DFT results

baddeleyite (ZrO₂), Nb dopant on a Zr site neighboring a Zr vacancy, global-minimum configuration found for each charge state by HSE06 (remark: not checked against measurements) => relaxation volume ΔV_rel of the -4 charge state, Fermi energy at the valence band edge 6.6 Å^3, relaxation volume ΔV_rel of the -4 charge state, Fermi energy at the conduction band edge 8.9 Å^3
cubic diamond (C), substitutional Ge atom neighboring a substitutional Mg atom, global-minimum configuration found for each charge state by HSE06 => relaxation volume ΔV_rel of the -1 charge state, Fermi energy at the valence band edge 18.9 Å^3, relaxation volume ΔV_rel of the -1 charge state, Fermi energy at the conduction band edge 18.1 Å^3, (dE_f/dε_∥)_min over orientations, (001) biaxial strain, tension positive, q = -1, EF = E_VBM -1020 meV/%, maximum dE_f/dε over defect orientations for biaxial tensile strain in the (001) plane, q = -1, EF at the VBM -895 meV/%, rate of change of the formation energy with uniaxial-stress tensile strain along [110], q = -1, Fermi energy at the valence band edge, lowest value over orientations -569 meV/%, max ∂E_form/∂ε for [110] uniaxial stress, tension positive, maximum taken over orientations, charge state q = -1, εF = VBM -317 meV/%
3C-GaP, Cd dopant on a Ga site neighboring an O dopant on a P site, global-minimum configuration found for each charge state by r²SCAN (remark: not checked against measurements) => relaxation volume ΔV_rel of the -2 charge state, Fermi energy at the valence band edge -4.8 Å^3, relaxation volume ΔV_rel of the -2 charge state, Fermi energy at the conduction band edge 1.3 Å^3, (dE_f/dε_∥)_min over orientations, (001) biaxial strain, tension positive, q = -2, EF = E_VBM -23 meV/%, maximum dE_f/dε over defect orientations for biaxial tensile strain in the (001) plane, q = -2, EF at the VBM 137 meV/%, rate of change of the formation energy with uniaxial-stress tensile strain along [110], q = -2, Fermi energy at the valence band edge, lowest value over orientations -49 meV/%, max ∂E_form/∂ε for [110] uniaxial stress, tension positive, maximum taken over orientations, charge state q = -2, εF = VBM 67 meV/%
diamond cubic Si, substitutional Sb atom neighboring a vacancy, global-minimum configuration found for each charge state by DD-r2SCAN (remark: the spin is unsure) => relaxation volume of the defect with charge 0 -6.9 Å^3, minimum dE_f/dε over defect orientations for biaxial tensile strain in the (001) plane, charge state 0 -11 meV/%, upper bound over defect orientations of the formation energy change per unit tensile biaxial strain in the (001) plane, defect charge 0 183 meV/%, strain sensitivity of the defect formation energy under [110] uniaxial tensile stress, signed minimum over orientations (q = 0) -16 meV/%, maximum ∂E_form/∂ε over orientations, uniaxial tension along [110] with lateral relaxation, charge state 0 174 meV/%
4H-SiC, Al dopant on a Si site neighboring a C-on-Si antisite, global-minimum configuration found for each charge state by DD-r2SCAN (remark: not checked against measurements) => relaxation volume of the defect with charge 0 -6.0 Å^3, biaxial strain coefficient of the formation energy, (001) plane, tensile strain positive, charge state q = 0 170 meV/%, strain sensitivity of the defect formation energy under [100] uniaxial tensile stress, signed minimum over orientations (q = 0) 50 meV/%, maximum ∂E_form/∂ε over orientations, uniaxial tension along [100] with lateral relaxation, charge state 0 99 meV/%
Ti₅Si₃ in #193, one B atom captured by the Ti monovacancy, the lowest of the inequivalent Ti sites, B coordinated by 1 Si and 8 Ti, one Si relaxed from its own site onto an Ti site by r²SCAN (remark: rough, from a coarse k-mesh) => relaxation volume ΔV_rel -10.0 Å^3
ZnTe in F-43m, vacancy of Te, in its lowest form at each charge by HSE06 (remark: not checked against measurements) => relaxation volume ΔV_rel of the +2 charge state, Fermi energy at the valence band edge 31.6 Å^3, relaxation volume ΔV_rel of the +2 charge state, Fermi energy at the conduction band edge 66.6 Å^3, change in formation energy per unit tensile biaxial strain in the (001) plane for charge state +2 with the Fermi level at the valence band maximum -87 meV/%, strain derivative of the defect formation energy under uniaxial tension along [110], charge state +2, Fermi level at the VBM -43 meV/%
α-Al₂O₃ in #167, La dopant on an Al site, global-minimum configuration found for each charge state by DD-r2SCAN (remark: not checked against measurements) => relaxation volume of the defect with charge 0 18.0 Å^3, biaxial strain coefficient of the formation energy, (001) plane, tensile strain positive, charge state q = 0 -657 meV/%, slope of defect formation energy vs. axial tensile strain, uniaxial stress in the [100] direction, q = 0 -232 meV/%